First-principles data

According to DFT (LDA), PbCdSe2 in P3m1 has a V/N of 31.4 Å^3/atom. According to PBE+D3(BJ), Pt3SSe5 in P3m1 (biaxially strained by +2% in the (0001) plane) has a V/N of 19.5 Å^3/atom.